First-principles data

crystal & space group & case & experiment & method & result \\
\hline
anatase TiO2 & I41/amd & - & electronic permittivity 6.25 (anatase, single crystal, from square of refractive index), refractive index 2.6 (anatase, at 589 nm, natural mineral), size of the birefringence 0.073 (anatase, at 589 nm, uniaxial negative) & PBEsol+D3(BJ) & lowest zone-center optical phonon frequency (negative if imaginary) 142.2 cm⁻¹; average ε∞ 6.654; n∞ (orientational average) 2.579; birefringence Δn (ne − no) -0.119 \\
Cd7Ge & P4/mmm & - & - & GGA-PBE & lowest zone-center optical phonon frequency (negative if imaginary) 43.18 cm⁻¹ \\
SnSi2Ge3 & Imm2 & -1% uniaxial strain along [001] & - & GFN1-xTB (tight binding) & lowest zone-center optical phonon frequency (negative if imaginary) 51.28 cm⁻¹ \\
VO₂ & - & freestanding sheet, lattice parameters set to NbO₂ values & - & GGA-PBEsol & lowest zone-center optical phonon frequency (negative if imaginary) -115.7 cm⁻¹ \\